Calculated properties

With LAK, we obtain for a nanosheet of GeSSeSn (biaxial in-plane strain ε = +4%) (remark: doubtful) an electron affinity of 3.41 eV. With r²SCAN+D3(BJ), we obtain for a nanosheet of SSb<sub>2</sub>Te<sub>2</sub> (biaxial in-plane strain ε = +0.75%) (remark: doubtful) an electron affinity of 4.07 eV. With DFT-PBEsol, we obtain for a nanosheet of BiCl<sub>4</sub>K an electron affinity of 4.71 eV. Calculations on a nanosheet of SbTe<sub>6</sub>Y<sub>3</sub> with hybrid DFT (HSE06) (remark: doubtful) yield an electron affinity of 4.70 eV.